## AlGaSb2 (P3m1)
LDA results
theoretical smallest direct gap: 0.159 eV